bare Cu(111), C atom (bonded to 3 H and C; one of 4 alike) of intact adsorbed SiH3(NiPr2), coverage 1.14 per nm²; PBEsol ΔSCF on r²SCAN+rVV10 geometries (remark: its lab check passed, but had no case like this; at best metastable, as a reacted form is lower; the hole is probably overscreened in this small cell); C 1s core-level binding energy relative to EF (calibrated against one experimental peak): 284.51 eV
amorphous SiO2 with 2.1 OSiMe3 and 2.1 OH per nm², surface C atom (bonded to 3 H and Si; 0.3 Å below the surface's top heavy atom; one of 9 alike); r²SCAN ΔSCF on r²SCAN+rVV10 geometries (remark: its lab check passed, but had no case like this; one small patch, and a learned potential made the glass; the surface is metastable, as it has a lower form); C 1s BE (vs. E_vac, one-point calibration to experiment): 289.12 eV
bare Ru(0001) slab, C atom (in C14H17Ru; bonded to H, 2 C and Ru; one of 5 alike) of the adsorbed product of the step Ru(EtCp)2 → C14H17Ru* + H* (Ru(EtCp)2 dissociates at a C-H bond of an ethyl's CH3), at a coverage of 0.99/nm²; RPBE ΔSCF on r²SCAN+rVV10 geometries (remark: its lab check passed, but had no case like this; the product may have lower forms; the hole is probably overscreened in this small cell; a charge-transfer final state, so the main line may lie higher); C 1s core-level binding energy relative to EF (calibrated against one experimental peak): 285.30 eV
F/Si(100)-(2×1) (1 ML, one F per dimer atom), C atom (in C2H5; bonded to 2 H and C, and to Si of the surface) of reacted GaEt3 (split into C4H10FGa (with F from the slab, with no bond to the surface) and C2H5 (on Si)), at a coverage of 0.85/nm²; HSE06 ΔSCF on r²SCAN+rVV10 geometries (remark: its lab check passed, but had no case like this; other products may be lower); C 1s XPS peak position on a binding-energy scale zeroed at the adsorbate-free surface's vacuum level and calibrated with one measured line: 290.13 eV
hydroxylated m-HfO2(-111) slab with 2.3 singly coordinated and 2.3 bridge-bonded OH groups per nm² of surface, C atom (bonded to 3 H and C; one of 2 alike) of intact adsorbed acetylacetone (enol), at a coverage of 0.76/nm²; r²SCAN ΔSCF on r²SCAN+rVV10 geometries (remark: its lab check passed, but had no case like this; at best metastable, as a reacted form is lower; a bond of the surface opens); C 1s XPS peak position on a binding-energy scale zeroed at the adsorbate-free surface's vacuum level and calibrated with one measured line: 289.65 eV
Si-terminated bare CoSi2(111) surface (outermost trilayer Si-Co-Si), C atom (bonded to 3 H and C; one of 3 alike) of intact adsorbed tBuNH2, at a coverage of 0.91/nm²; PBEsol ΔSCF on r²SCAN+rVV10 geometries (remark: its lab check passed, but had no case like this; the hole is probably overscreened in this small cell); C 1s core-level binding energy relative to EF (calibrated against one experimental peak): 284.97 eV
Ir(111), with a quarter layer of O in fcc hollows (2×2), C atom (bonded to H, 2 C and Ru; one of 9 alike) of intact adsorbed RuCp2, coverage 0.98 per nm²; r²SCAN ΔSCF on r²SCAN+rVV10 geometries (remark: its lab check passed, but had no case like this; partly dissociated, with a bond stretched by over 18%; the hole is probably overscreened in this small cell); C 1s core-level binding energy relative to EF (calibrated against one experimental peak): 285.17 eV
β-Si3N4(0001) slab terminated by 6.0 NH2 and 6.0 NH per square nanometer of surface, C atom (bonded to 2 H, C and Ga; one of 3 alike) of intact adsorbed GaEt3, at a coverage of 0.67/nm²; r²SCAN ΔSCF on r²SCAN+rVV10 geometries (remark: its lab check passed, but had no case like this); C 1s XPS peak position on a binding-energy scale zeroed at the adsorbate-free surface's vacuum level and calibrated with one measured line: 287.30 eV
AlN(10-10), with one NH2 on each top Al and one H on each top N, C atom (in CH3Al; bonded to 3 H and Al) of the adsorbed product of the step N-H* + N-AlMe2* → (N)2AlMe* + CH4 (earlier: AlMe3 monomer binds at N-H and loses Me as CH4), coverage 1.08 per nm²; r²SCAN ΔSCF on r²SCAN+rVV10 geometries (remark: its lab check passed, but had no case like this; the product may have lower forms); C 1s XPS peak position on a binding-energy scale zeroed at the adsorbate-free surface's vacuum level and calibrated with one measured line: 287.95 eV
gaseous trimethylamine (NMe3), C atom (bonded to 3 H and N; one of 3 alike), free gas-phase molecule; PBEsol ΔSCF on r²SCAN+rVV10 geometries; C 1s BE (vs. E_vac, one-point calibration to experiment): 291.28 eV; ΔBE(C 1s) vs. gas-phase CH4 (reference C bonded to 4 H): 0.44 eV
gaseous tris(dimethylamido)bismuth (Bi(NMe2)3), C atom (bonded to 3 H and N; one of 6 alike), isolated molecule; r²SCAN ΔSCF on r²SCAN+rVV10 geometries (remark: its lab check passed, but lacked some of these elements); C 1s BE (vs. E_vac, one-point calibration to experiment): 290.77 eV; ΔBE(C 1s) vs. gas-phase CH4 (reference C bonded to 4 H): -0.07 eV; initial-state C 1s chemical shift referenced to C bonded to 4 H atoms in the free CH4 molecule: 0.85 eV; final-state term of ΔBE(C 1s) vs. gas-phase CH4 (reference C bonded to 4 H): -0.92 eV
clean α-Al2O3(0001), C atom (bonded to H and 2 C) of intact adsorbed hexafluoroacetylacetone (enol), at a coverage of 0.73/nm²; PBEsol ΔSCF on r²SCAN+rVV10 geometries (remark: its lab check passed, but had no case like this; at best metastable, as a reacted form is lower; a bond of the surface opens); C 1s XPS peak position on a binding-energy scale zeroed at the adsorbate-free surface's vacuum level and calibrated with one measured line: 290.13 eV
bare TiN(100), C atom (in C5H5; bonded to H and 2 C; one of 3 alike) of the adsorbed product of the step RuCp2 → Ru(C5H5)* + C5H5*, coverage 0.86 per nm²; RPBE ΔSCF on r²SCAN+rVV10 geometries (remark: its lab check passed, but had no case like this; the product may have lower forms); C 1s core-level binding energy relative to EF (calibrated against one experimental peak): 284.43 eV
bare Mo(110), C atom (in C8H10O2Ru; bonded to O and Ru, and to 3 Mo of the surface; one of 2 alike) of reacted tricarbonyl(2,3-dimethylbutadiene)ruthenium (split into C8H10O2Ru (on Mo) and CO (on Mo)), coverage 0.89 per nm²; RPBE ΔSCF on r²SCAN+rVV10 geometries (remark: its lab check passed, but had no case like this; other products may be lower); C 1s core-level binding energy relative to EF (calibrated against one experimental peak): 284.56 eV
bare amorphous InGaZnO4, C atom (bonded to H, 2 C and Pt; one of 3 alike) of intact adsorbed Pt(MeCp)Me3, coverage 0.86 per nm²; HSE06 ΔSCF on r²SCAN+rVV10 geometries (remark: its lab check passed, but had no case like this; one small patch, and a learned potential made the glass); C 1s XPS peak position on a binding-energy scale zeroed at the adsorbate-free surface's vacuum level and calibrated with one measured line: 290.89 eV
clean C54-TiSi2(001) slab, C atom (bonded to 3 H and C; C-C 1.50 Å) of intact adsorbed acetylacetone (enol), at a coverage of 0.64/nm²; RPBE ΔSCF on r²SCAN+rVV10 geometries (remark: its lab check passed, but had no case like this; the thin slab distorts; the surface is metastable, as it has a lower form; the hole is probably overscreened in this small cell; a charge-transfer final state, so the main line may lie higher); C 1s core-level binding energy relative to EF (calibrated against one experimental peak): 285.71 eV
gaseous bis(dimethylamino)silane (SiH2(NMe2)2), C atom (bonded to 3 H and N; one of 4 alike), isolated molecule; RPBE ΔSCF on r²SCAN+rVV10 geometries; C 1s BE (vs. E_vac, one-point calibration to experiment): 291.18 eV; ΔBE(C 1s) vs. gas-phase CH4 (reference C bonded to 4 H): 0.34 eV
clean NiAl(110) surface, C atom (bonded to 3 H and O) of intact adsorbed SiMe3(OMe), at a coverage of 1.08/nm²; r²SCAN ΔSCF on r²SCAN+rVV10 geometries (remark: its lab check passed, but had no case like this; the hole is probably overscreened in this small cell); C 1s core-level binding energy relative to EF (calibrated against one experimental peak): 286.52 eV
bare GaN(10-10), C atom (in C2H5O; bonded to 3 H and C) of reacted EtOH (split into C2H5O (on Ga) and H (on N)), coverage 1.01 per nm²; HSE06 ΔSCF on r²SCAN+rVV10 geometries (remark: its lab check passed, but had no case like this; other products may be lower); C 1s XPS peak position on a binding-energy scale zeroed at the adsorbate-free surface's vacuum level and calibrated with one measured line: 289.43 eV
4H-SiC(0001) surface functionalized with one OH at each top-layer Si site, C atom (bonded to 3 H and C; one of 3 alike) of intact adsorbed AlEt3, at a coverage of 1.02/nm²; r²SCAN ΔSCF on r²SCAN+rVV10 geometries (remark: its lab check passed, but had no case like this; an idealized termination); C 1s XPS peak position on a binding-energy scale zeroed at the adsorbate-free surface's vacuum level and calibrated with one measured line: 288.68 eV; C 1s core-level shift with respect to the substrate line: 1.02 eV; initial-state component of the C 1s binding energy shift with respect to the substrate line: -0.96 eV; final-state relaxation term in BE(C 1s) − BE(substrate C 1s): 1.98 eV
bare W(110) slab, C atom (in C5H15N2Si; bonded to 3 H and N; one of 4 alike) of reacted SiMe2(NMe2)2 (split into C5H15N2Si (on W) and CH3 (on W)), at a coverage of 0.88/nm²; RPBE ΔSCF on r²SCAN+rVV10 geometries (remark: its lab check passed, but had no case like this; other products may be lower; the hole is probably overscreened in this small cell; a charge-transfer final state, so the main line may lie higher); C 1s core-level binding energy relative to EF (calibrated against one experimental peak): 286.11 eV